[r2SCAN+rVV10] amorphous SiO2 with 4.1 OH per nm², (1,3-cyclohexadiene)(p-cymene)ruthenium adsorbed on a full inhibitor layer of bis(dimethylamino)dimethylsilane (bound by SiMe2(NMe2)2 + H* → SiC4H12N* + C2H7N; 2.1 per nm²), 1.45 nm² cell (remark: not checked against measurements; one patch of a glass that a learned potential made; the slab has a lower form): molecular adsorption energy (negative if bound) = -0.83 eV